First-principles data

## missing O atom with S added, near the boundary of amorphous HfO2 on amorphous In2O3, 2.4 Å into the a-In2O3 from interface 1
TASK results
remark: one site in one model; one charge is only metastable; the glass itself may hold the carrier; includes a wider rearrangement of the stack; the same calculation in HSE06 missed its lab check
(+4/+3) charge transition level above the VBM of amorphous In2O3: 2.80 eV